Simulation summary

## Nb4W3Mo in Pm, -1.5% biaxial strain in the (001) plane
PBEsol results
density of states within about 0.2 eV of the Fermi level: 0.603 states/eV per atom

## AgCuN in P-6m2, hexagonal
PBE+D2 results
density of states within about 0.2 eV of the Fermi level: 0.396 states/eV per atom
mean Fermi velocity: 5.269 10⁵ m/s